Calculated properties

DFT-PBEsol gives UPdSb in P63/mmc (remark: doubtful: this method may have relaxed the cell to another structure than the given one; without LO-TO splitting) a highest zone-center phonon frequency of 157 cm-1.
DFT-PBEsol gives ThBi in R-3m (remark: without LO-TO splitting) a highest zone-center phonon frequency of 135 cm-1.
MACE-MPA-0 (machine-learned potential) gives Ca2AgCuAs2 in P-6m2 (remark: without LO-TO splitting) a highest zone-center phonon frequency of 214 cm-1.
DFT-PBEsol predicts that Mo3NP in Cmcm (remark: without LO-TO splitting) has a highest zone-center phonon frequency of 658 cm-1.
DFT-PBEsol predicts that B2 HfRu in Pm-3m (+1.5% uniaxial strain along [111]) (remark: without LO-TO splitting) has a highest zone-center phonon frequency of 173 cm-1.
DFT-PBEsol gives BaGa2GeO6 in R-3 (remark: without LO-TO splitting) a highest zone-center phonon frequency of 610 cm-1.
MACE-MPA-0 (machine-learned potential) gives Ag5CuO2Te in P4/mmm (remark: without LO-TO splitting) a highest zone-center phonon frequency of 561 cm-1.
PET-OMat-S (machine-learned potential) predicts that NbTiMoCo in P4mm (remark: without LO-TO splitting) has a highest zone-center phonon frequency of 287 cm-1.